When a (100) slab of Gd-Cu-Ga compound GdCuGa3 (space group I4mm) (4.1 Å film) is calculated with HSE12 (remark: doubtful), the E_vac − E_F is 4.34 eV.